DFT results

rhodium in place of an zirconium atom in amorphous Cu$_{50}$Zr$_{50}$ (mean over sites) was studied in r2SCAN (remark: a learned potential made the glass), where its on-site magnetic moment of Rh equals 0.0 μB and its nearest-neighbour distance from Rh equals 2.67 Å.